## CuAu-I ordered In0.5Ga0.5As (P-4m2), tellurium-carbon pair (Te_As–C_As), ordered model with (001) planes alternately In and Ga (mostly random in practice), defect charge 0, symmetry Cs
RPBE at r2SCAN's lattice results
average C–Ga bond length (2 bonds of the defect C, 64-site supercell, single k-point): 2.027 Å